Calculated properties

formula & space group & functional & remark & formation energy [eV/atom] & expt. \\
\hline
Sc$_{2}$Cu$_{3}$In$_{2}$ & #166 & r2SCAN+SOC & - & -0.21 & - \\
CaCu2GaAl & I-4m2 & PET-OMAD-S (machine-learned potential) & - & -0.28 & - \\
antifluorite magnesium germanide & #225 & RPA@r2SCAN & - & -0.38 & formation enthalpy -115.2 kJ/mol (cubic, 298 K) \\
HfS & P63mc & RPA@r2SCAN & - & -1.15 & - \\
ordered In$_{0.5}$Al$_{0.5}$P$_{0.75}$Sb$_{0.25}$ & #160 & HSE06 hybrid DFT & - & -0.40 & - \\
ReAlSn & #129 & WC & doubtful: it includes the strain energy of another functional's geometry & 0.01 & - \\
ordered Ba$_{0.5}$Sr$_{0.5}$F$_{2}$ & #123 & SevenNet-l3i5 (machine-learned potential) & - & -3.94 & - \\
SrAg2Ga2 & I4/mmm & revTPSS & - & -0.30 & - \\
ZrPt$_{2}$Se$_{4}$Te$_{2}$ & #164 & optB88-vdW & doubtful: it includes the strain energy of another functional's geometry & -0.69 & - \\
Ga$_{4}$In$_{2}$PSb$_{5}$ & #156 & DFT-LDA & - & -0.11 & - \\
sodium bismuth fluoride & #141 & r2SCAN meta-GGA & - & -2.75 & - \\
ordered Ge$_{0.5}$Si$_{0.5}$S$_{2}$ & #82 & HSE06 hybrid DFT & - & -0.54 & - \\
Nb$_{2}$MoRu & #123 & DFT (PBEsol) & - & -0.24 & - \\
ordered GaP$_{0.875}$As$_{0.125}$ & #160 & PET-OMAD-S (machine-learned potential) & - & -0.39 & - \\
SrCdO2 & R-3m & r2SCAN meta-GGA & - & -2.10 & - \\
hexagonal tantalum disilicide & - & r2SCAN meta-GGA & - & -0.45 & formation enthalpy -28 kcal/mol (approximate value) \\
Cs2NaRhCl6 & Fm-3m & r2SCAN meta-GGA & - & -1.72 & - \\
YCo$_{2}$SiP & #107 & mBEEF & - & -0.93 & - \\
BiFeB$_{2}$O$_{6}$ & #148 & DFT (PBEsol) & not the ground state & -1.85 & - \\
LiAgCu & #156 & r2SCAN+D3(BJ) & - & 0.05 & - \\
TiTaSi$_{2}$ & #71 & OFR2 & doubtful: it includes the strain energy of another functional's geometry & -0.38 & - \\
ordered CaTe$_{0.2}$Se$_{0.8}$ & #71 & DFT (PBEsol) & - & -1.96 & - \\
ordered CsSnBr$_{2.5}$Cl$_{0.5}$ & #26 & r2SCAN+D3(BJ) & doubtful: it includes the strain energy of another functional's geometry & -1.56 & - \\
Ca2ZnAl & Cmcm & PET-OMAD-S (machine-learned potential) & - & -0.24 & - \\